With r2SCAN+D3(BJ)-ATM, we obtain for zinc-blende aluminium phosphide a calculated band gap of 1.91 eV. Experimentally, AlP (F-43m) has a band gap of 2.5 eV (sphalerite, 298 K).

With GGA-PBEsol, we obtain for Ni2Pt2GeSi3 (space group Pm) (at 7.5 GPa) a density of states within about 0.4 eV of the Fermi level of 0.269 states/eV per atom.

With vdW-DF-cx, we obtain for HfSi3C3Sn (space group R3m) a density of states within about 0.2 eV of the Fermi level of 0.292 states/eV per atom.

With r²SCAN, we obtain for Ta2F (space group C2/m) a formation energy of -0.93 eV/atom.

With GGA-PBEsol, we obtain for V2Se5 (space group I4/mmm) (at a pressure of 2 GPa) a density of states within about 0.2 eV of the Fermi level of 0.711 states/eV per atom.

Calculations on TaBi2VO10 (space group Amm2) with GGA-PBE yield a calculated band gap of 0.00 eV.

Calculations on 4H-silicon carbide with rev-vdW-DF2 yield an energy relative to the R-3m structure of -751.8 meV/atom.

Calculations on ZrHfAl4C5 (space group R3m) (biaxially strained by +3% in the (0001) plane) with r²SCAN yield a density of states within about 0.4 eV of the Fermi level of 0.142 states/eV per atom, an energy relative to the unstrained cell of 30.51 meV/atom and a mean in-plane stress, positive in tension of 13.07 GPa.

With LDA, we obtain for AlScY2N4 (space group R-3m) (remark: doubtful: the gap is so narrow that the bands may be crossed or inverted) a calculated smallest direct gap of 1.095 eV.

Calculations on TaWS2Se2 (space group P-6m2) with PBE+D3(BJ) yield a formation energy of -0.82 eV/atom.

With LAK, we obtain for Cu3Co2 (space group R-3m) a density of states within about 0.2 eV of the Fermi level of 0.471 states/eV per atom, a spin polarisation near the Fermi level of -45.50 % and a largest spin moment on one atom of 1.963 μB.

With PBE+D3(BJ), we obtain for 1T-hafnium diselenide (space group P-3m1) (biaxially strained by +3% in the (0001) plane) a volume of 25.3 Å³/atom.